Calculated properties

Ca<sub>2</sub>Pd<sub>2</sub>Ge (P4/mbm, no. 127) was studied in DFT-r2SCAN, where its net magnetic moment μ equals 0.00 μB per atom.

Within DFT-r2SCAN, Y<sub>2</sub>O<sub>3</sub> (R-3c, no. 167) is found to have an E<sub>form</sub> of -3.83 eV per atom. Measurements on Y2O3 (cubic, Ia-3) find a formation enthalpy of -1905 kJ/mol (298 K).

Within r2SCAN+rVV10, Sn<sub>5</sub>P<sub>12</sub>S<sub>5</sub> (Pm, no. 6) is found to have a ρ of 3.73 g/cm3, a formation energy ΔE<sub>cp</sub> relative to the most competing phases of 25 meV per atom and a cohesion energy of 3.63 eV per atom.

Sc<sub>2</sub>AsS (P4/mmm, no. 123) was studied in DFT-r2SCAN, where its transport spin polarisation P<sub>t</sub> (negative for minority spin) equals 0.00 %, its ħω_p (minimum over directions) equals 4.64 eV, its maximum plasma frequency over all directions equals 4.90 eV, its resistivity × mean free path (ρλ) equals 15.2 10⁻¹⁶ Ω m², its ρ<sub>0λ</sub> along the optimal transport axis equals 14.8 10⁻¹⁶ Ω m² and its resistivity–mean free path product along the least favorable axis equals 15.4 10⁻¹⁶ Ω m².